thermal ALD of Ru on Ru(0001) from Ru(Me-amd)2(CO)2, then O2, then CH3OH, doses: 10 Pa for 2 s then 100 Pa for 10 s then 100 Pa for 10 s, with 5 s purges, Me-amd: N,N'-dimethylacetamidinate by a mean-field microkinetic model on rev-vdW-DF2 (worse than guessing on published processes) (remark: this model missed its lab check; the model has no sink for the precursor's carbon, so any that stays limits growth; no growth of Ru, with solid RuO2 favoured; that may be false, as this functional puts deposition too far uphill) → net per-cycle Ru growth at 100 °C 0.00 atoms/nm²